DFT results

Compound  Symmetry  Case  Theory  Remark  Result
CrTi2ZrN4  P4/mmm  Nb substituting for Zr, 1 in 4  GGA-PBEsol  doubtful  total magnetization of the cell 9.85 Bohr magnetons
Nb4GaGe (niobium gallium germanide)  P4/mcc  (101) face, 4.0 Å thick layer  vdW-DF2  doubtful: it includes the strain energy of another functional's geometry  surface formation energy 1.41 J/m2
Pd-Au-In compound Pd4AuIn  C2/m  (100) face, 4.2 Å thick layer  DFT-LDA  doubtful: it includes the strain energy of another functional's geometry  surface formation energy 1.98 J/m2
Nb2MoO8 (niobium molybdenum oxide)  P1  Sn_Nb defect (site 2 of 2), substitution level 1/6  r²SCAN  -  total magnetization of the cell 1 Bohr magnetons; highest spin moment of any atom 0.821 Bohr magnetons
Ir-Rh-Pt compound IrRh2Pt  R-3m  (10-10) face, 7.8 Å thick layer  GGA-PBEsol  -  surface formation energy 2.75 J/m2
Ti-Pt-Ag-Al compound Ti2PtAgAl2  P-6m2  (11-20) face, 8.8 Å thick layer  DFT-LDA  -  DOS near EF (about ±0.2 eV) 0.982 states/eV per atom
KNa2P (potassium sodium phosphide)  Fm-3m  (110) face, 5.1 Å thick layer  GGA-PBEsol  -  surface formation energy 0.30 J/m2
Cu4BiP10  R3m  neutral Bi-on-Cu antisite (3-fold site), 30-atom cell  GGA-PBEsol  -  DOS near EF (about ±0.4 eV) 0.235 states/eV per atom
Mg-Sc-Ag compound MgSc4Ag5  P4/mmm  (110) face, 9.4 Å thick layer  r²SCAN  -  mean nearest-neighbor separation 2.851 angstrom; geometric slab thickness excluding atomic radii 7.240 angstrom; smallest interatomic separation 2.809 angstrom
silver orthosilicate  P42/n  Cr_Si defect, substitution level 1/4  r2SCANh  -  computed widest gap in the density of states around EF 1.489 eV; computed occupied-unoccupied gap 1.489 eV; total magnetization of the cell 2 Bohr magnetons; highest spin moment of any atom 1.825 Bohr magnetons
Ti4AuGaC2 (titanium gold gallium carbide)  P-6m2  -  HSE  -  DOS near EF (about ±0.2 eV) 0.507 states/eV per atom
Sc3TlB (scandium thallium boride)  R-3m  C_B defect, substitution level 1/7  GGA-PBEsol  -  DOS near EF (about ±0.4 eV) 0.915 states/eV per atom
Zr-Pd-Ag compound Zr4PdAg  P4/mmm  (110) face, 9.3 Å thick layer  r²SCAN  -  computed bandgap energy 0.00 eV
Mg7Sb (magnesium antimonide)  P-6m2  Cd_Mg defect (site 2 of 3), substitution level 1/42  HSE  doubtful  substitution energy -0.30 eV
WZ gallium(III) arsenide  -  Sb_As defect, substitution level 1/24  r²SCAN  -  substitution energy 0.68 eV
Mg-La-Al compound MgLa3Al2  P-3m1  -  OFR2  -  DOS near EF (about ±0.4 eV) 0.758 states/eV per atom